Computed values

crystal, symmetry, method, calculated band gap Eg [eV]
GaRaKTe5, #140, HSE06 hybrid DFT, 1.0
diphosphorus triselenide (P2Se3), #199, HSE06 hybrid DFT, 2.6